First-principles data

| compound | functional | minimum Mo-Mo internuclear distance [Å] |
|---|---|---|
| Σ3 (22-1)//(001) asymmetric tilt boundary about [1-10] in body-centered cubic molybdenum | r²SCAN | 2.48 |